* IrAl (Pm-3m), magnesium substituting for iridium: optB86b-vdW on r2SCAN geometries (remark: not checked against measurements) solution energy of Mg relative to bulk Mg and bulk Ir 1.83 eV